Simulation summary

Compound; Space group; System; Theory; Remark; Work function [eV]
Ba-Mg-Au-Ag compound BaMg₂AuAg; I4mm, no. 107; (100) slab, slab thickness = 4.5 Å; HSEsol; -; 2.9
Ag5Se2S; Imm2; (100) surface, 10.9 Å film; LDA; doubtful: the cells may differ in a second way, such as a distortion that only some of them made, so their differences needn't come from the stated change; 5.5
ordered Hf₀.₅Ti₀.₅N(112̄0) surface; P6₃/mmc, no. 194; slab thickness = 4.6 Å; r2SCAN; -; 3.3
Ta-Nb-W-Mo compound TaNb₂W₂Mo; -; (100) surface slab, around 10 Å in thickness, indices relative to the ordered structure's axes, outermost Mo exchanged for Ti; PBEsol; -; 3.9
Hf4ZrSTe9; -; sheet; PBEsol; -; 4.9
Ca-Sn compound Ca₃Sn; P6₃/mmc, no. 194; (0001) slab, slab thickness = 8.3 Å; PBEsol; doubtful; 3.0
Ca-Mg-Y compound CaMg₅Y₄; P4/mmm, no. 123; (101) slab, slab thickness = 11.1 Å; r2SCAN; -; 3.1
FePdSb₄ (iron palladium antimonide); P2₁/c, no. 14; (010) slab, slab thickness = 9.5 Å; r2SCAN+rVV10; doubtful: the cells may differ in a second way, such as a distortion that only some of them made, so their differences needn't come from the stated change; 4.5
Mg6Sn5Bi; Immm; (001) surface, 7.2 Å film; r2SCAN; doubtful; 4.0
Cu₃GeO₄; -; (010) surface slab, around 11 Å in thickness, indices relative to the ordered structure's axes, outermost O exchanged for S; r2SCAN; -; 5.4
Co-Ni-Cu compound CoNiCu₂; R3m, no. 160; (112̄0) slab, slab thickness = 6.2 Å; PBEsol; -; 4.6
MoPd₂Ge₃ (molybdenum palladium germanide); Pmc2₁, no. 26; (110) slab, slab thickness = 10.0 Å; HSE06; -; 4.6
AlB₂P₂As; -; (100) surface slab, around 9 Å in thickness, indices relative to the ordered structure's axes, outermost As exchanged for N; mTASK; -; 4.4
Sc3Se; Cmcm; (001) surface, 8.5 Å film; LDA; -; 3.2
TiCoSi₄ (titanium cobalt silicide); R3̄m, no. 166; (112̄0) slab, slab thickness = 5.4 Å; LDA; -; 4.6
Ni-Cu compound NiCu₄; I4/mmm, no. 139; (101) slab, slab thickness = 7.4 Å; HSE06; -; 4.4
ThCr2Si2-type Fe₂HoSi₂(100) surface; -; slab thickness = 3.9 Å; r2SCAN; doubtful: the cell isn't fully relaxed; 4.0
Ni3CuAl2; Cmmm; (100) surface, 6.9 Å film; HSE06; doubtful: the k-mesh, or the interpolation on it, may be too coarse; 4.4
BaNiGe (barium nickel germanide); Cmce, no. 64; (001) slab, slab thickness = 7.7 Å; r2SCAN+rVV10; -; 4.1
Pt-Ni compound PtNi₈; I4/mmm, no. 139; (101) slab, slab thickness = 12.8 Å; HSE06; doubtful: the cells may be in different spin or electronic states, so their differences needn't come from the stated change; 4.3
PtZr₂Si₂Ge(100) surface; Pmn2₁, no. 31; slab thickness = 6.0 Å; r2SCAN+SOC; -; 4.2
Ti-Cu-Al compound Ti₃Cu₂Al₄; C2/m, no. 12; (001) slab, slab thickness = 20.3 Å; PBEsol; -; 4.2
Nb-Mo compound Nb₅Mo₄; I4/mmm, no. 139; (110) slab, slab thickness = 20.4 Å; HSEsol; -; 4.7
Nb-Mo compound Nb₄Mo; I4/m, no. 87; (110) slab, slab thickness = 10.3 Å; TASK; -; 3.2
ordered MoSe₀.₅Te₁.₅; Pm, no. 6; freestanding sheet, 2 layers thick; rVV10; doubtful; 4.6
Mg-La-Zn compound Mg₂LaZn₂; I4/mmm, no. 139; (100) slab, slab thickness = 8.6 Å; PBEsol; -; 3.4
YCu₂As₂ (yttrium copper arsenide); P3̄m1, no. 164; (112̄0) slab, slab thickness = 6.0 Å; LDA; -; 4.4
LaTaGe (lanthanum tantalum germanide); P4/nmm, no. 129; (100) slab, slab thickness = 10.1 Å; PBEsol; -; 3.3
Pt-Sn compound PtSn₂; P2₁/c, no. 14; (100) slab, slab thickness = 12.1 Å; PBEsol; -; 4.3
ScPt2In; -; (110) film, about 7 Å thick, with Al for the outermost In; HSE06; doubtful; 4.4
BaCa2Mg; P4/mmm; (110) surface, 11.1 Å film; PBEsol; -; 2.7
LaCoIrGe₂ (lanthanum cobalt iridium germanide); I4̄m2, no. 119; (100) slab, slab thickness = 4.1 Å; HSE06; -; 4.0